DFT results

F solute at the 52.2° asymmetric (3 -4 0)/(2 -11 10) boundary, Σ75, in FCC Cu, lowest-energy structure located, 2.09 solutes per nm² / DFT (r2SCAN) / shortest F-Cu contact: 2.05 Å / average Bader charge of the F solute atoms: -0.77 e / mean Voronoi volume V_Vor per F impurity atom: 11.7 Å³